Calculated properties

r2SCAN run on α-TiNI (Pmmn) finished: formation energy = -1.36 eV/atom